InGaZnO4 (amorphous, quench rate = 3 K/ps), O atom (bonded to 2 In, 1 Ga and 1 Zn at 1.85 to 2.29 Å), defect-free, quenched sample 2; r²SCAN with semicore states (remark: such values missed their lab check; a learned potential made the glass); quadrupole coupling C_Q of ¹⁷O: 4.41 MHz